| Crystal | Symmetry | Case | Functional | Remark | Result |
|---|---|---|---|---|---|
| titanium diselenide (TiSe$_2$) | - | sheet | DFT-LDA | - | density of states within about 0.2 eV of the Fermi level 0.294 states/eV per atom; mean in-plane Young's modulus of the sheet 66.82 N/m |
| cubic Hf$_3$VN$_4$ | Pm$\bar{3}$m | - | DFT (PBE) | doubtful | density of states within about 0.2 eV of the Fermi level 0.623 states/eV per atom |
| Ti2CO | R-3m | -2% biaxial strain in the (11-20) plane | DFT (PBE) | - | density of states within about 0.2 eV of the Fermi level 0.409 states/eV per atom; energy relative to the unstrained cell 11.92 meV/atom; mean in-plane stress, positive in tension -9.909 GPa |
| tetragonal PdHgPb$_4$ | I422 | - | rSCAN | - | density of states within about 0.2 eV of the Fermi level 0.394 states/eV per atom |